4H-SiC (P63mc), B on Si's site, 4H polytype, charge 0, spin 1/2, on the hexagonal site of Si, about Cs symmetry, nucleus: C with 4 Si at 1.89 Å, 2.96 Å from the atom with the most spin, mean of 2 alike / PBEsol on HSE06 geometries / ¹³C Fermi contact term a 8.64 MHz / axial component b of the carbon-13 hyperfine tensor (A∥ = a + 2b) 5.59 MHz / Voronoi spin population of the atom 0.051 electrons